Calculated properties

Sn2Pd3 (100) surface in Ibam; the study of adsorption in HSE06 (starting from r2SCAN's structures); energy of adsorption of CO from the Heyd–Scuseria–Ernzerhof (HSE06) functional: -1.575 eV
YRh2Ge2 in I4/mmm; r2SCAN meta-GGA; surface energy for the energetically favored orientation and termination: 1.21 J m-2; work function ϕ of the energetically favoured termination of the easiest-to-form crystal face: 4.52 eV
MAB phase manganese aluminum boride; r2SCAN meta-GGA; magnetic moment: 0.00 μB/atom
Sr2BN2F in Pnma; an estimate of Ce³⁺'s light (r2SCAN+U ΔSCF and a learned potential's force constants); estimated Stokes shift of the Ce³⁺ emission: 0.51 eV; estimated spectral width of each of the two luminescence bands of trivalent cerium at 300 K: 290 meV
MgZnSi2P4 in I-4; r2SCAN meta-GGA; compression modulus: 86 GPa
La5Ga in C2/m, (100) surface; r2SCAN meta-GGA; WF: 2.96 eV
TaPd23Sr8O32 (101) surface in Imm2; r2SCAN meta-GGA; surface formation energy: 1.42 J m-2
Be3Ta (0001) surface in R-3m; r2SCAN meta-GGA (remark: on the TaBe2 side of (0001), next to Be and Ta); activation barrier Ea for H2(ads) dissociation calculated with the r2SCAN functional: 0.13 eV; E_ads(dissociated H2, adjacent fragments, r2SCAN): -1.15 eV; transition-state energy ETS for dissociative adsorption of H2 (r²SCAN): -0.33 eV
LiNi3AlO5 in C2/m, (151) surface; the study of adsorption in HSE06 (starting from r2SCAN's structures); HSE06 adsorption energy of H: 0.85 eV
LaCu2Ga3 in P6/mmm, (11-21) surface; r2SCAN meta-GGA; WF: 3.97 eV
Cs3Hg2MnCl9 in P-3m1; HSE06+D3; magnetic moment: 0.00 μB/atom
SnZnCu2Te2Se2 in C2; r2SCAN+rVV10; magnetic moment: 0.00 μB/atom
ordered Mg0.75Hg0.25S in P-43m, B interstitial defect (B_i); the study of a defect (r2SCAN, against HSE06's band edges, with one trapped carrier's self-interaction removed); E_form (mid-gap Fermi level, growth conditions favoring the defect): 1.86 eV; formation energy of the interstitial with the Fermi level at midgap, referenced to the pure element: 1.34 eV
Bi2RuZr6 in P-62m; r2SCAN meta-GGA; lowest antisite pair formation energy: 1.39 eV
In2La in Imma; r2SCAN meta-GGA; compression modulus: 57 GPa
Ga3MnMg2 in Cmcm; r2SCAN meta-GGA; volume: 16.9 Å³ per atom